Calculated properties

According to DFT-PBEsol, SrMoO4 in C2/c (fixed HgMoO4 cell) has a computed smallest direct gap of 3.115 eV.
At the DFT-PBEsol level, Mg3ZnO4 in I-42m shows a computed smallest direct gap of 2.707 eV.